Computed values

When PbSn₅Se₈ in C2/m is calculated with rVV10, the theoretical density is 6.041 g/cm^3, the average distance from each atom to its closest neighbor is 2.896 Å, the cell parameter a is 26.37 Å, the b is 4.147 Å, the c-axis lattice parameter is 7.245 Å and the interaxial angle β in the conventional cell is 96.29 °. When a neutral v_Pd center in PdRb₂F₃Br in Amm2 (28-atom cell) is calculated with GGA-PBEsol, the net magnetic moment of the simulation cell (spin only) is 2 μ_B and the highest spin magnetic moment among all atomic sites is 0.484 μ_B. When a P_S center (site 1 of 8) in Zn₂CdBeS₄ in Cm (1 in 16) is calculated with HSE, the computed highest occupied to lowest unoccupied eigenvalue gap is 0.000 eV. We ran r²SCAN on a (112̄0) slab of PtPdGe in P3m1 (6.1 Å film) and found that its surface formation energy is 1.4 J/m². We ran GGA-PBEsol on Fe₃Ta₂Zr in P4/mmm and found that its net magnetic moment μ is 0.3 Bohr magnetons per atom. When the (100) surface of Pt2Ni5 in C2/m (7.9 Å film) is calculated with GGA-PBEsol, the net magnetic moment μ is 0.6 Bohr magnetons per atom. When a neutral Pd vacancy (site 2 of 2) in ZrPd6Zn in P4/mmm (32-atom cell) is calculated with optB88-vdW, the D(E) averaged from about 0.4 eV below to about 0.4 eV above E_F is 0.570 states/eV per atom. When CoNi2Ga6 in P-3m1 is calculated with r²SCAN+rVV10, the D(E) averaged from about 0.4 eV below to about 0.4 eV above E_F is 0.482 states/eV per atom. We ran WC on a (112̄0) slab of Ni₄Pt₃ in R3m (6.6 Å film) and found that its D(E) averaged from about 0.2 eV below to about 0.2 eV above E_F is 1.829 states/eV per atom, its spin polarization near the Fermi level is -60.03 % and its highest spin magnetic moment among all atomic sites is 0.936 μ_B. We ran GGA-PBEsol on a Si_Ge center in Co₆VGe in P4/mmm (1 in 4) and found that its D(E) averaged from about 0.4 eV below to about 0.4 eV above E_F is 1.271 states/eV per atom, its spin polarization near the Fermi level is -34.54 %, its net magnetic moment of the simulation cell (spin only) is 17.92 μ_B and its highest spin magnetic moment among all atomic sites is 1.467 μ_B. We ran WC on MnNi2Zn in I4/mmm and found that its D(E) averaged from about 0.2 eV below to about 0.2 eV above E_F is 0.458 states/eV per atom, its average Fermi velocity is 4.758 10⁵ m/s, its spin polarization near the Fermi level is 4.29 % and its highest spin magnetic moment among all atomic sites is 3.308 μ_B. When a Sn_In center (3-fold site) in In₃Ir in Cmcm (1 in 18) is calculated with r²SCAN, the cell parameter a is 4.014 Å, the b is 9.566 Å, the c-axis lattice parameter is 8.724 Å, the ⟨d⟩ from the doped site to its 3 NNs is 2.761 Å and the lattice volume change on a per-atom basis is 0.120 %. When Ca2MgS3 in Immm is calculated with HSE, the cell volume per atom is 21 Å3/atom. We ran GGA-PBEsol on the (110) surface of TmNiSb in F-43m (6.6 Å film) and found that its net magnetic moment μ is 0.6 Bohr magnetons per atom. When ZrSnTe4 in Imma is calculated with DFT-LDA, the D(E) averaged from about 0.4 eV below to about 0.4 eV above E_F is 0.560 states/eV per atom. When a neutral Au_In center (site 1 of 2) in In₃AuZr₄ in P4/mmm (32-atom cell, from the pure elements) is calculated with r²SCAN, the defect formation energy is -0.1 eV. We ran r²SCAN+D3(BJ) on Ti₃LaO₇ in P2₁/m (remark: doubtful: the average over energy may be far from the value at the Fermi level itself, and can even change the other way) and found that its D(E) averaged from about 0.4 eV below to about 0.4 eV above E_F is 0.256 states/eV per atom. We ran HSE on a (112̄0) slab of SnLaSbO₆ in P312 (8.0 Å film) and found that its computed band gap E_g is 3.9 eV. We ran HSE06+D3(BJ) on ZnN₂F₂ in C2/m and found that its computed widest gap in the density of states around E_F is 7.274 eV and its computed highest occupied to lowest unoccupied eigenvalue gap is 7.274 eV. When the (100) surface of Rb2PdH4 in I4/mmm (12.0 Å film) is calculated with PET-OMAD-S (machine-learned potential), the surface formation energy is 0.2 J/m². We ran rVV10 on a two-dimensional (2D) nanosheet of SnZrSe₄ in Cmc2₁ (2 layers) and found that its cleaving energy is 0.4 J/m². We ran HSE on CaEuGeAs2 in Cm and found that its net magnetic moment μ is 1.4 Bohr magnetons per atom. We ran r²SCAN on a neutral v_Si center (site 7 of 7) in Ge₃Si₇C₂ in P3m1 (48-atom cell, from the pure elements) and found that its defect formation energy is 3.0 eV. We ran r²SCAN on a (010) slab of HfInAgS₃ in Cmcm (7.5 Å film) and found that its electron affinity χ is 4.0 eV. We ran HISS on a (100) slab of In₅P₂AsSb₂ in Imm2 (8.7 Å film) and found that its valence band maximum below the vacuum level is 5.5 eV. We ran r²SCAN+rVV10 on an In_Ga center (site 3 of 3) in Ga₃B₂P₅ in R3m (1 in 9) and found that its computed widest gap in the density of states around E_F is 0.661 eV and its computed highest occupied to lowest unoccupied eigenvalue gap is 0.661 eV. When S substituting for P in Ti2PBi in P63/mmc (1 in 8) is calculated with HSE, the D(E) averaged from about 0.4 eV below to about 0.4 eV above E_F is 0.328 states/eV per atom. We ran r²SCAN on a neutral v_Pt center (4-fold site) in Pt₃TiCa₂Si₄ in P4̄m2 (30-atom cell) and found that its average outward displacement of the defect's nearest neighbors is 0.094 Å and its maximum atomic displacement in the host lattice is 0.098 Å. When Br incorporated on the As sublattice (6-fold site) in monoclinic WAs₂ in C2/m (1 in 24) is calculated with PET-MAD-S 1.6 (machine-learned potential), the substitution energy E_sub is 1.7 eV. When a two-dimensional (2D) nanosheet of SbSeCl in P3m1 (2 layers) is calculated with HSE12 (remark: doubtful), the electron affinity χ is 4.2 eV. When a Bi_Mn center in MnYb₂Se₄ in I4₁/amd (1 in 4) is calculated with r²SCAN (remark: 4f moments left out), the D(E) averaged from about 0.4 eV below to about 0.4 eV above E_F is 0.164 states/eV per atom, the spin polarization near the Fermi level is -39.53 %, the net magnetic moment of the simulation cell (spin only) is 14.19 μ_B and the highest spin magnetic moment among all atomic sites is 4.442 μ_B. When a (110) slab of Heusler SnCuRh₂ in Fm3̄m (6.5 Å film) is calculated with PET-OMat-S (machine-learned potential), the surface formation energy is 1.5 J/m².